r2SCAN gives La$_{23}$Mg$_4$Ni$_7$ (space group No. 186) a shortest La–Ni bond length of 2.81 Å, a shortest Mg–Mg bond length of 3.15 Å and a shortest La–La bond length of 3.48 Å.